* Nb2NiPt in #25, (1+1) SL: vdW-DF-cx density of states N(E) averaged over approximately E_F ± 0.4 eV 0.951 states/eV per atom
* Sr2AgHgBi2 in P3m1, 1 + 1 superlattice: PET-MAD-S 1.6 (machine-learned potential) shear modulus (VRH average) 16.43 GPa, Young's modulus E in the Hill approximation 42.68 GPa, max. Γ phonon freq. (computed cell) 117.5 cm-1, polycrystalline Poisson's ratio ν (Hill average) 0.299, longitudinal wave velocity of the polycrystalline aggregate 2.677 km/s, S-wave velocity of the polycrystalline material 1.434 km/s
* Cr2Co2SiGe in #187, (3+3) SL: LAK (remark: doubtful: it includes the strain energy of another functional's geometry) ΔE_f 0.08 eV per atom
* MnNiSeS in Pmm2, 1 + 1 superlattice: PBEsol+DMFT largest screened d-shell local moment in the paramagnetic phase 1.394 μ_B, maximum instantaneous local moment of a d shell 2.482 μ_B, quasiparticle mass enhancement 2.148
* ZnSiP2 in #160: DFT-PBEsol volume per atom 18.9 Å3/atom
* In8TeSeS2 in #25, (1+1) SL: r²SCAN+SOC (remark: doubtful) density of states N(E) averaged over approximately E_F ± 0.4 eV 0.242 states/eV per atom
* Fe2SiSe in #63: SevenNet-l3i5 (machine-learned potential) (remark: doubtful: it relaxed to a cell whose proportions differ from the given one's by over 8%) Debye temperature from elastic constants 355.3 K
* Sc4Os3Ru3Co2 in #166, (1+1) SL: DFT-r2SCAN net magnetic moment μ 0.17 Bohr magnetons per atom